First-principles data

[DFT (r2SCAN)] Mg3Al4Hf(HPO4)4(PO4)4·8H2O(1-11) (P1): surface energy σ = 0.49 J/m²
[DFT (PBEsol)] VTi5C5 (C2/m), Co interstitial: Co–host binding energy for a single guest atom = -2.49 eV, relaxation volume Ω_rel of an interstitial cobalt atom = 9.2 Å³, change in total magnetization of the cell upon insertion of one Co atom = 0.00 Bohr magnetons
[an optimally tuned hybrid (PBE-based)] cubic double perovskite TaHoBa2O6 (remark: 4f levels left out): theoretical difference between the minimum direct gap and the fundamental gap with the optimally tuned hybrid functional = 0.00 eV, tuned amount of Fock exchange in the short range = 25.0 %, spread of the WF selected for tuning = 1.45 Å²
[hybrid DFT (HSE06)] Fe4Nd2Ba2O11 (Cmmm): ΔE_f = -2.50 eV atom⁻¹
[DFT (r2SCAN)] CuGePSe (R3m): volume per atom = 20.4 Å3/atom
[the study of adsorption in HSE06 (starting from r2SCAN+rVV10's structures)] NdCsS2(0001) (P6_3/mmc): adsorption energy E_ads of CO calculated with the HSE06 hybrid functional = -0.20 eV
[r2SCAN+rVV10] In3Ni (Pnma): formation energy of the most stable exchange antisite pair = 1.42 eV
[hybrid DFT (HSE06)] Gd2Hf2O7 (Fd-3m): theoretical band-gap energy = 5.00 eV
[DFT (r2SCAN)] In3ZnZr2(116) (I4_1md): r2SCAN energy change on adsorption of NH3 without dissociation = -1.16 eV
[r2SCAN+rVV10] Ti2CN (R-3m): volume per atom = 9.7 Å3/atom
[DFT (r2SCAN)] Zr3Co8Cu (R3m): shear modulus = 38 GPa, Young modulus = 106 GPa
[r2SCAN+rVV10] SbSiTe3 (R-3), neutral Te vacancy, Te-rich: E_form = 1.67 eV
[DFT (r2SCAN)] stannite ZnCu2GeSe4: elongation of the crystal's equilibrium form = 1, equilibrium crystal shape (ECS) flatness = 1.208, mean surface energy of the equilibrium morphology = 0.45 J/m², formation energy E_f of 5 nm NPs = -0.357 eV atom⁻¹, ECS sphericity = 0.96
[DFT (r2SCAN)] Be3Co (I4/mmm): formation energy of the most stable exchange antisite pair = 1.84 eV
[DFT (r2SCAN)] SnPtTi6 (Pm-3): volume per atom = 16.8 Å3/atom
[DFT (PBEsol)] Cr2Ta2C3 (R-3m): volume per atom = 10.6 Å3/atom